Calculated properties

compound, symmetry, system, theory, result
aluminum nitride, -, -, PBE0, median energy of the optical transitions 11.34 eV
trigonal ordered Al0.5In0.5GaO3, P31, -, DFT (r2SCAN), median energy of the optical transitions 10.27 eV; energy of mixing from InGaO3 and AlGaO3 in the P61 structure 24.20 meV/atom
SrGa2S4, I422, -, DFT (r2SCAN), median energy of the optical transitions 6.777 eV
β-cristobalite-type germanium dioxide, I-42d, -, M11-L, median energy of the optical transitions 10.62 eV
InGa3S6, P1, -, hybrid DFT (HSE06), median energy of the optical transitions 7.224 eV
rock-salt magnesium telluride, -, -, HSE06+BSE, median energy of the optical transitions 4.315 eV
BeO, P42/mnm, "Ge substituting for Be, 1 in 16", DFT (r2SCAN), median energy of the optical transitions 13.14 eV
Bi2SiO5, Cmc21, -, M06-HF, median energy of the optical transitions 15.32 eV
rhombohedral WTe3O12, R-3, -, hybrid DFT (HSE06), median energy of the optical transitions 8.204 eV
Cu2ZnGeSe4, Fmm2, -, HSE12, median energy of the optical transitions 5.271 eV
monoclinic ordered ZnS0.75Se0.25, Cm, -, DFT (PBEsol), median energy of the optical transitions 5.881 eV
tetragonal strontium indium sulfide, I422, -, DFT (PBEsol), median energy of the optical transitions 5.424 eV